Simulation summary

- a-In–Ga–Zn–O with cation ratio In:Ga:Zn = 2:1:2, Zn atom (bonded to 4 O; 3.26 Å from the defect) at an O vacancy (charge +2; the missing O was bonded to 1 Ga and 3 Zn; nearest metals Ga at 2.1 Å, Zn at 2.2 Å, Zn at 2.3 Å, Zn at 2.7 Å and Zn at 3.2 Å): HSE06 on r2SCAN geometries (remark: such values missed their lab check; a learned potential made the glass; includes a lasting rearrangement of the glass) ⁶⁷Zn NMR quadrupolar coupling parameter C_Q 24.0 MHz
- additional rhodium atom in the amorphous W39Si23N38 matrix, starting positions at the largest voids, after relaxation, mean over sites: r2SCAN (remark: a learned potential made the glass) Bader partial charge of rhodium at the transition state of the lowest-activation-energy hop -0.30 e, QTAIM atomic volume of Rh at the saddle point of the hop with the smallest migration barrier 18.8 Å^3, Rh magmom at the transition state of the easiest hop 0.1 μB, nearest-neighbour distance of Rh at the saddle point of the lowest-barrier hop 2.11 Å
- HBr-adsorbed InP(110) (surface density 8.2 HBr nm⁻², no preadsorbed species), surface area of 1.47 nm² per cell: r2SCAN+rVV10 (remark: a rebuilt layer, which a real surface needn't reach; from a provisional projection) mean H-P ICOHP for added H bonded to 1 P -6.57 eV, ICOBI-derived mean bond order of H–P bonds formed by added H having 1 P in the first coordination shell 0.95
- gas-phase reaction Al(N(CH3)2)2Br → AlH(N(CH3)2)Br + CH3NCH2: ωB97M-V//PBE0-D3(BJ) (remark: this method missed its lab check on main-group barriers) enthalpy of activation at 298 K for a single step 175.8 kJ mol⁻¹
- molybdenum (Im-3m), under (110)[1-11] shear, all other stress components relaxed: r2SCAN E_strain at shear strain γ = 18.8% 194.5 meV/atom, E_strain at shear strain γ = 21% 230.5 meV/atom, E_strain at shear strain γ = 24.5% 284.5 meV/atom
- otherwise H-covered 4H-SiC(000-1), reaction SiH2(g) + CH3* → CH2(SiH3)* (insertion in a surface bond) at a surface C atom, H* on an C next to the site, 0.98 nm² cell: r2SCAN+rVV10 transition-state interatomic distance of the Si–C bond made in the reaction 2.37 Å, transition-state interatomic distance of the Si–H bond made in the reaction 1.49 Å, transition-state interatomic distance of the C–H bond broken in the reaction 1.71 Å, lower bound on the imaginary vibrational wavenumber of the transition state 983 cm-1
- amorphous HfO2 layer between (001)-oriented TiN electrodes with an additional 5.2 oxygen atoms per square nanometre, O atom (bonded to 1 Ti at 1.73 Å and 1 Hf at 2.22 Å with an angle of 134°; 2.1 Å into the amorphous HfO2 from the electrode's outer plane) in a stack: r2SCAN ΔSCF (remark: atoms' shifts narrowly missed their lab check; one small model of the interface; the stack has a lower, rebuilt form; the shift's zero is unsure by a few tenths of an eV) O 1s core-electron binding energy shift (ΔCEBE), zeroed at the mean for amorphous HfO2 lying 3 to 5.5 Å from the metal -0.62 eV
- amorphous InGaZn4O7 with an amorphous Al2O3 overlayer, Zn atom (bonded to 1 H at 1.80 Å and 3 O at 1.90 to 2.15 Å; bonded to the added H; 0.1 Å into the amorphous InGaZn4O7 from the interface) at an O vacancy with added 2 H (charge +2; 0.1 Å into the amorphous Al2O3 from the interface) in a stack: r2SCAN ΔSCF on HSE06 geometries (remark: atoms' shifts narrowly missed their lab check; one small model of the interface; includes a wider rearrangement of the stack; atoms move off their sites) Zn 2p core-level shift relative to the same atom in the defect-free structure 0.72 eV